Computed values

At the CCSD(T)//ωB97X-D3(BJ) level, the reaction WHF2(g) + e⁻ → WHF⁺(g) + F(g) + 2e⁻ (remark: not checked against measurements; a ground state's spin is unsure) shows a thermodynamic threshold energy at 0 K of 14.14 eV.
According to CCSD(T)//ωB97X-D3(BJ), the gas-phase dissociative electron attachment e⁻ + 4-ClC6H4NH2 → C6H5ClN⁻ (SMILES [NH]c1ccc(Cl)cc1) + H (parent molecule: 4-chloroaniline) (remark: not checked against measurements) has a thermodynamic threshold energy at 0 K of 2.00 eV.
According to CCSD(T)//ωB97X-D3(BJ), the dissociation of an isolated HSCH2CH2SH molecule into HSCHCH2SH and H⁻ upon capture of a free electron (parent molecule: 1,2-ethanedithiol) (remark: not checked against measurements) has a thermodynamic threshold energy at 0 K of 3.23 eV.
According to B2GP-PLYP-D3(BJ)//ωB97X-D3(BJ), the gas-phase ion-pair formation e⁻ + MoEtCl3 → MoCl3⁻ + C2H5⁺ + e⁻ (remark: not checked against measurements) has a thermodynamic threshold energy at 0 K of 7.98 eV.
According to PBE0-D3(BJ)//ωB97X-D3(BJ), the gas-phase dissociative electron attachment e⁻ + SiF2Br2 → SiF2Br + Br⁻ (remark: not checked against measurements) has a thermodynamic threshold energy at 0 K of 0.74 eV.
According to PBE0-D3(BJ)//ωB97X-D3(BJ), the gas-phase dissociative ionization e⁻ + Hf(NH2)(NMe2) → Hf(NH2)⁺ + NMe2 + 2 e⁻ (remark: not checked against measurements) has a thermodynamic threshold energy at 0 K of 10.10 eV.
At the r2SCAN-D4//ωB97X-D3(BJ) level, the gas-phase ion-pair formation e⁻ + Si(OMe)3(O2CH) → Si(OMe)3⁺ + O2CH⁻ + e⁻ (remark: not checked against measurements) shows a thermodynamic threshold energy at 0 K of 8.05 eV.
At the ωB97M-V//ωB97X-D3(BJ) level, the gas-phase dissociative electron attachment e⁻ + MnCp2 → MnCp + Cp⁻ (remark: not checked against measurements; a ground state's spin is unsure) shows a thermodynamic threshold energy at 0 K of 1.27 eV.
According to PBE0-D3(BJ)//ωB97X-D3(BJ), the gas-phase dissociative ionization e⁻ + AlMe2(OH2) → AlMe2 + H2O⁺ + 2 e⁻ (remark: not checked against measurements) has a thermodynamic threshold energy at 0 K of 12.92 eV.
According to PBE0-D3(BJ)//ωB97X-D3(BJ), gas-phase negative ion formation via e⁻ + HfH3Cl → HfH3⁻ + Cl (remark: not checked against measurements; a ground state's spin is unsure) has a thermodynamic threshold energy at 0 K of 5.03 eV.
At the PBE0-D3(BJ)//ωB97X-D3(BJ) level, the gas-phase dissociative ionization e⁻ + RhCp(CO)(CNMe) → RhCp(CO) + CNMe⁺ + 2 e⁻ (CNMe: methyl isocyanide) (remark: not checked against measurements; a ground state's spin is unsure) shows a thermodynamic threshold energy at 0 K of 13.65 eV.
At the PBE0-D3(BJ)//ωB97X-D3(BJ) level, the gas-phase dissociative ionization e⁻ + GaMeCl → GaCl⁺ + CH3 + 2 e⁻ (remark: not checked against measurements) shows a thermodynamic threshold energy at 0 K of 10.71 eV.
At the PBE0-D3(BJ)//ωB97X-D3(BJ) level, the reaction SiHBrI2(g) + e⁻ → SiHI2⁺(g) + Br(g) + 2e⁻ (remark: not checked against measurements) shows a thermodynamic threshold energy at 0 K of 11.13 eV.
At the r2SCAN-D4//ωB97X-D3(BJ) level, the fragmentation of an isolated SiF(NH2)2 molecule into SiF(NH2)⁻ and NH2 upon electron attachment (remark: not checked against measurements) shows a thermodynamic threshold energy at 0 K of 2.76 eV.
According to PBE0-D3(BJ)//ωB97X-D3(BJ), the reaction AsO(OH)(g) + e⁻ → As(OH)⁺(g) + O(g) + 2e⁻ (remark: not checked against measurements) has a thermodynamic threshold energy at 0 K of 13.87 eV.
At the r2SCAN-D4//ωB97X-D3(BJ) level, the gas-phase dissociative ionization e⁻ + RhCp(CO)(PF3) → Rh(CO)(PF3) + Cp⁺ + 2 e⁻ (remark: not checked against measurements) shows a thermodynamic threshold energy at 0 K of 11.97 eV.
According to PBE0-D3(BJ)//ωB97X-D3(BJ), the gas-phase dissociative ionization e⁻ + Si(OMe)3(OEt) → Si(OMe)3 + OEt⁺ (rearranged) + 2 e⁻ (remark: not checked against measurements) has a thermodynamic threshold energy at 0 K of 11.41 eV.
At the PBE0-D3(BJ)//ωB97X-D3(BJ) level, the gas-phase dissociative electron attachment e⁻ + BMeCl → BCl + CH3⁻ (remark: not checked against measurements) shows a thermodynamic threshold energy at 0 K of 3.11 eV.
According to CCSD(T)//ωB97X-D3(BJ), the gas-phase reaction e + SOF4 → SOF3 + F⁺ + 2e (remark: not checked against measurements) has a thermodynamic threshold energy at 0 K of 21.10 eV.
At the CCSD(T)//ωB97X-D3(BJ) level, the gas-phase dissociative electron attachment e⁻ + SiH2(NMe3) → SiH(NMe3)⁻ (as loosely held pieces) + H (remark: not checked against measurements; a ground state's spin is unsure) shows a thermodynamic threshold energy at 0 K of 3.25 eV.
At the ωB97M-V//ωB97X-D3(BJ) level, the gas-phase dissociative electron attachment e⁻ + SiH2BrI → SiH2Br⁻ + I (remark: not checked against measurements) shows a thermodynamic threshold energy at 0 K of 1.03 eV.
At the r2SCAN-D4//ωB97X-D3(BJ) level, the gas-phase dissociative ionization e⁻ + BH2(OH) → BH(OH)⁺ + H + 2 e⁻ (remark: not checked against measurements) shows a thermodynamic threshold energy at 0 K of 11.36 eV.
According to B2GP-PLYP-D3(BJ)//ωB97X-D3(BJ), the gas-phase dissociative ionization e⁻ + AlBr3(OMe2) → AlBr2(OMe2) + Br⁺ + 2 e⁻ (remark: not checked against measurements) has a thermodynamic threshold energy at 0 K of 16.21 eV.
At the B2GP-PLYP-D3(BJ)//ωB97X-D3(BJ) level, the gas-phase dissociative ionization e⁻ + SiCl2(OMe2) → SiCl2 + Me2O⁺ + 2 e⁻ (remark: not checked against measurements) shows a thermodynamic threshold energy at 0 K of 10.51 eV.